Within PBEsol on HSE06 geometries, Au incorporated on the Si sublattice (Au<sub>Si</sub>) in β-silicon nitride (charge 0, spin 1/2, about C1 symmetry, nucleus: Si with 4 N at 1.69 to 1.74 Å, 1.69 Å from the atom with the most spin, the lower in isotropic coupling's size of 2 such) (remark: the ground state is unsure) is found to have a net spin on the atom (in its Voronoi cell) of 0.012 electrons.

Within DD-PBE0 on HSE06 geometries, a substitutional S dopant neighboring a substitutional B dopant (S<sub>Si</sub>–B<sub>Si</sub>) in silicon-I (charge 0, spin 1/2, about C3v symmetry, nucleus: Si with 1 S at 2.33 Å and 3 Si at 2.34 to 2.37 Å, 4.37 Å from the atom with the most spin, mean of 3 alike) (remark: probably depends on the cell's size) is found to have a net spin on the atom (in its Voronoi cell) of 0.047 electrons.

Within DD-PBE0 on HSE06 geometries, Na incorporated on the Hf sublattice (Na<sub>Hf</sub>) in monoclinic hafnium oxide (charge -2, spin 1/2, about C1 symmetry, nucleus: Hf with 7 O at 2.04 to 2.26 Å, 4.01 Å from the atom with the most spin) (remark: this charge is never the stable one) is found to have a net spin on the atom (in its Voronoi cell) of 0.007 electrons.

Within hybrid DFT (HSE06), F on O's site in rutile TiO2 in P42/mnm (charge 0, spin 1/2, about Cs symmetry, nucleus: Ti with 6 O at 1.88 to 2.01 Å, 2.84 Å from the atom with the most spin) is found to have a net spin on the atom (in its Voronoi cell) of 0.092 electrons, a net s spin on the atom (in its PAW sphere) of 0.002 electrons and a net d spin on the atom (in its PAW sphere) of 0.091 electrons.